DFT results

[r2SCAN+rVV10 shifted to the HSE06 gap] V₂WSe₄S₂ (space group P3m1): n(0) = 3.59, high-frequency dielectric constant = 12.9, refractive index at 589 nm = 3.68, zero-frequency electronic birefringence Δn(0) = 0.854, 589 nm birefringence = 0.981, direct-transition absorption onset at α = 1 × 10⁴ cm⁻¹ = 1.18 eV
[r2SCAN shifted to the HSE06 gap] β-Dy₂B₄O₉: n(0) = 1.80, high-frequency dielectric constant = 3.23, refractive index at 589 nm = 1.81, zero-frequency electronic birefringence Δn(0) = 0.033, 589 nm birefringence = 0.033, Abbe coefficient = 76
[r2SCAN shifted to the HSE06 gap] AgCuS (space group Fddd): n(0) = 2.81, high-frequency dielectric constant = 7.88, refractive index at 589 nm = 3.25, zero-frequency electronic birefringence Δn(0) = 0.225, 589 nm birefringence = 0.361, direct-transition absorption onset at α = 1 × 10⁴ cm⁻¹ = 2.05 eV
[r2SCAN shifted to the HSE06 gap] BaLaMgRuO₆ (space group I-4): n(0) = 2.30, high-frequency dielectric constant = 5.27, refractive index at 589 nm = 2.44, zero-frequency electronic birefringence Δn(0) = 0.025, 589 nm birefringence = 0.042, direct-transition absorption onset at α = 1 × 10⁴ cm⁻¹ = 2.78 eV
[r2SCAN+rVV10 shifted to the HSE06 gap] SrGa₂I₄ (space group C2/m): n(0) = 2.23, high-frequency dielectric constant = 4.97, refractive index at 589 nm = 2.37, zero-frequency electronic birefringence Δn(0) = 0.042, 589 nm birefringence = 0.053, Abbe coefficient = 11
[r2SCAN shifted to the HSE06 gap] Li₂Ag₂MgF₆ (space group C2/m): n(0) = 1.56, high-frequency dielectric constant = 2.43, refractive index at 589 nm = 1.57, zero-frequency electronic birefringence Δn(0) = 0.016, 589 nm birefringence = 0.018, Abbe coefficient = 52
[r2SCAN+rVV10 shifted to the HSE06 gap] K₂TlPaTe₄ (space group P2/m): n(0) = 2.66, high-frequency dielectric constant = 7.08, refractive index at 589 nm = 3.25, zero-frequency electronic birefringence Δn(0) = 0.449, 589 nm birefringence = 0.867, direct-transition absorption onset at α = 1 × 10⁴ cm⁻¹ = 1.76 eV
[r2SCAN+rVV10 shifted to the HSE06 gap] CsScPo₂ (space group P6₃/mmc): n(0) = 2.83, high-frequency dielectric constant = 8.02, refractive index at 589 nm = 3.57, zero-frequency electronic birefringence Δn(0) = 0.238, 589 nm birefringence = 0.572, direct-transition absorption onset at α = 1 × 10⁴ cm⁻¹ = 1.86 eV
[r2SCAN shifted to the HSE06 gap with spin–orbit coupling] AgBi2CuSe4 (space group Pmn21): n(0) = 3.60, high-frequency dielectric constant = 13.0, refractive index at 589 nm = 3.38, zero-frequency electronic birefringence Δn(0) = 0.431, 589 nm birefringence = 0.524, direct-transition absorption onset at α = 1 × 10⁴ cm⁻¹ = 0.97 eV
[r2SCAN+rVV10 shifted to the HSE06 gap] Sr3GeSe4 (space group Pmm2): n(0) = 2.60, high-frequency dielectric constant = 6.74, refractive index at 589 nm = 2.77, zero-frequency electronic birefringence Δn(0) = 0.247, 589 nm birefringence = 0.494, direct-transition absorption onset at α = 1 × 10⁴ cm⁻¹ = 1.75 eV
[r2SCAN+rVV10 shifted to the HSE06 gap] RbBrCl6 (space group C2/m): n(0) = 1.94, high-frequency dielectric constant = 3.75, refractive index at 589 nm = 2.06, zero-frequency electronic birefringence Δn(0) = 0.325, 589 nm birefringence = 0.381, Abbe coefficient = 8.7
[r2SCAN shifted to the HSE06 gap] KLiS (space group P6₃/mmc): n(0) = 1.85, high-frequency dielectric constant = 3.43, refractive index at 589 nm = 1.91, zero-frequency electronic birefringence Δn(0) = 0.061, 589 nm birefringence = 0.078, Abbe coefficient = 20
[r2SCAN shifted to the HSE06 gap] Rb₃Ba₂PaO₆ (space group C2/m): n(0) = 1.82, high-frequency dielectric constant = 3.31, refractive index at 589 nm = 1.85, zero-frequency electronic birefringence Δn(0) = 0.049, 589 nm birefringence = 0.054, Abbe coefficient = 36
[r2SCAN shifted to the HSE06 gap] Ca₃ThZr₂N₆ (space group C2/m): n(0) = 2.70, high-frequency dielectric constant = 7.27, refractive index at 589 nm = 3.15, zero-frequency electronic birefringence Δn(0) = 0.170, 589 nm birefringence = 0.277, direct-transition absorption onset at α = 1 × 10⁴ cm⁻¹ = 1.94 eV
[r2SCAN shifted to the HSE06 gap] Li₂PuSe₃ (space group C2/m): n(0) = 2.83, high-frequency dielectric constant = 8.01, refractive index at 589 nm = 2.93, zero-frequency electronic birefringence Δn(0) = 0.340, 589 nm birefringence = 0.248, direct-transition absorption onset at α = 1 × 10⁴ cm⁻¹ = 1.37 eV
[r2SCAN+rVV10 shifted to the HSE06 gap] C₁₉H₁₄N₄OS (space group P-1): n(0) = 1.92, high-frequency dielectric constant = 3.69, refractive index at 589 nm = 2.04, zero-frequency electronic birefringence Δn(0) = 0.522, 589 nm birefringence = 0.654, Abbe coefficient = 8.0